[DFT-r2SCAN] RhTaSi (P21/m): ε2^inter(0.5 eV) = 39, ε2^inter(0.75 eV) = 26, ε2^inter(1 eV) = 25, ε2^inter(1.25 eV) = 25, ε2^inter(1.5 eV) = 25, ε2^inter(2 eV) = 29
[DFT-r2SCAN] GaAuZr4N2 (P-6m2): ε2^inter(0.5 eV) = 36, ε2^inter(0.75 eV) = 36, ε2^inter(1 eV) = 41, ε2^inter(1.25 eV) = 38, ε2^inter(1.5 eV) = 27, ε2^inter(2 eV) = 19
[DFT-r2SCAN] Ag3Au5 (Cmmm): ε2^inter(0.5 eV) = 44, ε2^inter(0.75 eV) = 18, ε2^inter(1 eV) = 9.8, ε2^inter(1.25 eV) = 4.8, ε2^inter(1.5 eV) = 2.9, ε2^inter(2 eV) = 1.3
[DFT-r2SCAN] Zn2Ag2Ba3 (Immm): ε2^inter(0.5 eV) = 56, ε2^inter(0.75 eV) = 35, ε2^inter(1 eV) = 32, ε2^inter(1.25 eV) = 27, ε2^inter(1.5 eV) = 21, ε2^inter(2 eV) = 9.6
[DFT-r2SCAN] Pt2LaSr (Amm2): ε2^inter(3 eV) = 15, ε2^inter(5 eV) = 7.3
[DFT-r2SCAN] SrPt6Ga4 (P-6m2): ε2^inter(3 eV) = 12, ε2^inter(5 eV) = 6.3
[DFT-r2SCAN] Ca2Zn15Al2 (R-3m): ε2^inter(3 eV) = 15, ε2^inter(5 eV) = 3.5
[DFT-r2SCAN] Pd3Ba4Si (Pmm2): ε2^inter(3 eV) = 11, ε2^inter(5 eV) = 4.1
[DFT-r2SCAN] Y2Ir3ZnGe4 (P-4m2): ε2^inter(3 eV) = 10, ε2^inter(5 eV) = 8.3
[r2SCAN+rVV10] Rb2Tl2Te2Se (C2/m): ε2^inter(0.5 eV) = 10, ε2^inter(0.75 eV) = 9.3, ε2^inter(1 eV) = 11, ε2^inter(1.25 eV) = 16, ε2^inter(1.5 eV) = 9.9, ε2^inter(2 eV) = 3.6
[DFT-r2SCAN] Y4Ir3Au (P4/mmm): ε2^inter(3 eV) = 9.1, ε2^inter(5 eV) = 10
[DFT-r2SCAN] Ba3Mg2Au4In2 (P-3m1): ε2^inter(0.5 eV) = 57, ε2^inter(0.75 eV) = 36, ε2^inter(1 eV) = 29, ε2^inter(1.25 eV) = 23, ε2^inter(1.5 eV) = 19, ε2^inter(2 eV) = 14
[r2SCAN+rVV10] Bi3Ba4 (I-43d): ε2^inter(0.5 eV) = 21, ε2^inter(0.75 eV) = 13, ε2^inter(1 eV) = 5.5, ε2^inter(1.25 eV) = 1.9, ε2^inter(1.5 eV) = 0.53, ε2^inter(2 eV) = 10
[DFT-r2SCAN] YIr4In (F-43m): ε2^inter(0.5 eV) = 121, ε2^inter(0.75 eV) = 71, ε2^inter(1 eV) = 46, ε2^inter(1.25 eV) = 41, ε2^inter(1.5 eV) = 25, ε2^inter(2 eV) = 49
[DFT-r2SCAN] Sr2Au2Sn (Immm): ε2^inter(0.5 eV) = 21, ε2^inter(0.75 eV) = 25, ε2^inter(1 eV) = 38, ε2^inter(1.25 eV) = 37, ε2^inter(1.5 eV) = 34, ε2^inter(2 eV) = 13
[DFT-r2SCAN] PdHfSi (Pnma): ε2^inter(0.5 eV) = 25, ε2^inter(0.75 eV) = 23, ε2^inter(1 eV) = 27, ε2^inter(1.25 eV) = 34, ε2^inter(1.5 eV) = 31, ε2^inter(2 eV) = 27
[DFT-r2SCAN] ZnPd2Zr3 (P4mm): ε2^inter(0.5 eV) = 88, ε2^inter(0.75 eV) = 64, ε2^inter(1 eV) = 44, ε2^inter(1.25 eV) = 32, ε2^inter(1.5 eV) = 24, ε2^inter(2 eV) = 21
[DFT-r2SCAN] IrPd2Pt3 (C2/m): ε2^inter(0.5 eV) = 247, ε2^inter(0.75 eV) = 109, ε2^inter(1 eV) = 64, ε2^inter(1.25 eV) = 44, ε2^inter(1.5 eV) = 34, ε2^inter(2 eV) = 22
[DFT-r2SCAN] SnPt6Ba2P (C2/m): ε2^inter(0.5 eV) = 35, ε2^inter(0.75 eV) = 31, ε2^inter(1 eV) = 27, ε2^inter(1.25 eV) = 21, ε2^inter(1.5 eV) = 19, ε2^inter(2 eV) = 19
[r2SCAN+rVV10] Bi2PtCa (P4/nmm): ε2^inter(0.5 eV) = 76, ε2^inter(0.75 eV) = 52, ε2^inter(1 eV) = 43, ε2^inter(1.25 eV) = 25, ε2^inter(1.5 eV) = 18, ε2^inter(2 eV) = 9.9
[DFT-r2SCAN] Zn5Ca2Ge3 (P-4m2): ε2^inter(3 eV) = 15, ε2^inter(5 eV) = 6.9
[DFT-r2SCAN] GaIr4Sc2Si3 (P-4m2): ε2^inter(3 eV) = 16, ε2^inter(5 eV) = 7.2
[r2SCAN+rVV10] NbPo2 (R3m): ε2^inter(3 eV) = 15, ε2^inter(5 eV) = 11
[DFT-r2SCAN] AlRu4Zr3 (R-3m): ε2^inter(3 eV) = 23, ε2^inter(5 eV) = 15
[DFT-r2SCAN] Ir2CeSi2 (I4/mmm): ε2^inter(0.5 eV) = 40, ε2^inter(0.75 eV) = 43, ε2^inter(1 eV) = 31, ε2^inter(1.25 eV) = 25, ε2^inter(1.5 eV) = 24, ε2^inter(2 eV) = 20
[DFT-r2SCAN] AlZn6Y2 (C2/m): ε2^inter(3 eV) = 15, ε2^inter(5 eV) = 6.3
[DFT-r2SCAN] Sc2Zr2BiSb (I4mm): ε2^inter(0.5 eV) = 66, ε2^inter(0.75 eV) = 39, ε2^inter(1 eV) = 19, ε2^inter(1.25 eV) = 17, ε2^inter(1.5 eV) = 16, ε2^inter(2 eV) = 13
[DFT-r2SCAN] Zn9IrRh2 (P-1): ε2^inter(3 eV) = 13, ε2^inter(5 eV) = 9.2
[r2SCAN+rVV10] TiInTe2 (P-3m1): ε2^inter(3 eV) = 15, ε2^inter(5 eV) = 8.2
[r2SCAN+rVV10] PtCs4H6 (Im-3m): ε2^inter(0.5 eV) = 11, ε2^inter(0.75 eV) = 2.8, ε2^inter(1 eV) = 1.1, ε2^inter(1.25 eV) = 2.1, ε2^inter(1.5 eV) = 3.3, ε2^inter(2 eV) = 1.0
[r2SCAN+U] V3CsF9 (P6/mmm): ε2^inter(0.5 eV) = 0.26, ε2^inter(0.75 eV) = 0.01, ε2^inter(1 eV) = 0.62, ε2^inter(1.25 eV) = 0.81, ε2^inter(1.5 eV) = 0.18, ε2^inter(2 eV) = 0.00
[DFT-r2SCAN] Zn3Ag9Sr (C2/m): ε2^inter(3 eV) = 3.1, ε2^inter(5 eV) = 4.2